Task: estimate the r2SCAN+rVV10 result for KCmTe<sub>4</sub> (P4/nbm).
Answer: number of 3p electrons per potassium atom in filled states 6.0, occupied K 3p band centre relative to the VBM -14.51 eV, Cm 6d electron count per atom (filled states) 2.1, Cm 5f electron count per atom (filled states) 7.1, occupied Cm 5f band center relative to the VBM -3.82 eV and number of 5s electrons per tellurium atom in filled states 1.8

Q: What does r2SCAN give for half-Heusler ZrNiSb?
A: The interband contribution to ε<sub>2</sub> at 0.5 eV is 11, the interband contribution to ε<sub>2</sub> at 0.75 eV is 4.8, the interband contribution to ε<sub>2</sub> at 1 eV is 4.3, the interband contribution to ε<sub>2</sub> at 1.25 eV is 4.9, the interband contribution to ε<sub>2</sub> at 1.5 eV is 4.2 and the interband contribution to ε<sub>2</sub> at 2 eV is 5.3.

Task: estimate the r2SCAN+U result for MnSc<sub>2</sub>TiO<sub>6</sub> (R3).
Answer: E<sub>form</sub> -3.36 eV atom⁻¹

Task: estimate the r2SCAN+rVV10 result for Cu2HgI4 (P-42m).
Answer: hull distance 10 meV per atom, cohesive energy 2.36 eV atom⁻¹, crystallographic density D<sub>x</sub> 6.11 g/cm³ and E<sub>form</sub> (SOC) -0.234 eV atom⁻¹
As measured, Cu2HgI4 (β, cubic) has a density of 6.102 g/cm³.

Task: estimate the r2SCAN+rVV10 result for AgCdSb (F-43m).
Answer: CIELAB lightness L* 84, CIELAB red-green coordinate a* -11, colour coordinate b* -2 and chroma C* 11

Task: estimate the r2SCAN result for NpFeCoP<sub>2</sub> (I-4m2).
Answer: average Bader volume per Np atom 19.9 Å³, average Bader volume per Fe atom 10.5 Å³, average Bader volume per Co atom 10.7 Å³ and average Bader volume per P atom 16.2 Å³

Task: estimate the r2SCAN result for Tl2PbPu3O12 (C2).
Answer: atomic volume 16.9 Å3/atom

Task: estimate the r2SCAN+rVV10 result for HoPSe<sub>2</sub>S<sub>2</sub> (P-1).
Answer: in-plane electron effective mass 0.76 m0, electron effective mass for density of states calculations 1.5 m0, CB effective density of states at 300 K 4.6e+19 cm⁻³, energy separation to the next conduction band 0.36 eV, effective mass of holes 1.6 m0 and in-plane hole effective mass 1.6 m0

Task: estimate the r2SCAN+U result for CuMg<sub>2</sub>O<sub>3</sub> (Immm).
Answer: largest local spin moment inside an integration sphere 0.68 Bohr magnetons

Q: What does r2SCAN+U give for NiMnIO<sub>6</sub> (C2/c)?
A: The m(Ni) is 1.62 Bohr magnetons and the m(Mn) is 3.65 Bohr magnetons.

Q: What does r2SCAN give for Au2GaBi2 (C2/m)?
A: The density of states at the Fermi level with spin-orbit coupling is 0.41 per eV per atom.

Q: What does r2SCAN+rVV10 give for C3H8AgN5S3 (C2/c)?
A: The mean Bader charge on silver atoms is 0.40 e, the mean Bader charge on carbon atoms is 0.88 e, the mean Bader charge on nitrogen atoms is -1.32 e, the mean Bader charge on hydrogen atoms is 0.47 e and the mean Bader charge on sulfur atoms is -0.07 e.

Task: estimate the r2SCAN result for LaIr (Pnma).
Answer: avg. Im ε<sub>inter</sub> for λ from 800 to 2500 nm 37

Q: What does r2SCAN give for Na2LiNpO4 (P2/m)?
A: The hole eff. mass (b direction) is 7.3 m0.

Task: estimate the r2SCAN+U result for BaGeMoO5 (C2/c).
Answer: average Bader volume per Ba atom 23.1 Å³, average Bader volume per Ge atom 8.0 Å³, average Bader volume per Mo atom 10.9 Å³ and average Bader volume per O atom 14.5 Å³

Task: estimate the r2SCAN result for In<sub>7</sub>Ga<sub>2</sub> (P-31m).
Answer: ρλ along the worst axis 9.62 ×10⁻¹⁶ Ω m²